Calculated properties

gas-phase ligand exchange ScCp2Cl + AlH3 → ScHCp2 + AlH2Cl / collision-limit rate theory on PBE0-D3(BJ)//ωB97X-D3(BJ) (remark: not checked against measurements; no saddle was found, and the real rate may be far lower; the pair may be trapped as a complex) / log10 of an upper bound on the high-pressure-limit rate coefficient in cm³ molecule⁻¹ s⁻¹ at 100 °C -16.4 / log10 of an upper bound on the high-pressure-limit rate coefficient in cm³ molecule⁻¹ s⁻¹ at 200 °C -14.7 / log10 of an upper bound on the high-pressure-limit rate coefficient in cm³ molecule⁻¹ s⁻¹ at 300 °C -13.6 / log10 of an upper bound on the high-pressure-limit rate coefficient in cm³ molecule⁻¹ s⁻¹ at 400 °C -12.9
gas-phase reaction Rh(MeCp)(chd) → Rh(MeCp) + chd, chd: 1,3-cyclohexadiene / CCSD(T)//PBE0-D3(BJ) (remark: not checked against measurements) / reaction enthalpy at 298 K 363.9 kJ mol⁻¹